{"formula": "AlN", "case": "complex of a Zn dopant on an Al site and a Hf dopant on an Al site (Zn_Al–Hf_Al), charge +1, spin 1/2, about Cs symmetry, nucleus: Al with 4 N at 1.89 to 1.90 Å, 2.89 Å from the atom with the most spin", "xc": "hybrid DFT (HSE06)", "²⁷Al CQ [MHz]": 1.41, "electric field gradient asymmetry parameter": 0.17, "spin-up minus spin-down electron count in the atom's Voronoi cell [electrons]": -0.003, "Ns↑ − Ns↓ in the atom's PAW sphere [electrons]": 0.001, "Np↑ − Np↓ in the atom's PAW sphere [electrons]": -0.001, "d-orbital spin population in the atom's PAW sphere [electrons]": -0.001}